Calculated properties

MgCd2O3 (Cm) / SevenNet-l3i5 (machine-learned potential) / E_form: -1.52 eV/atom
(112̄0)-oriented CuPt-ordered InAlP₂ surface, 10.0 Å film / PBE+D3(BJ) / conduction band minimum below the vacuum level: 4.27 eV
Cd2MgSe3 (I-4m2), (100) surface, 4.3 Å film / DFT-LDA / ionization energy: 6.05 eV
(112̄0)-oriented PtCuAl₃ surface (No. 156), 8.4 Å film / DFT (PBEsol) / mean density of states in a window of roughly ±0.2 eV centred on E_F: 0.288 states/eV per atom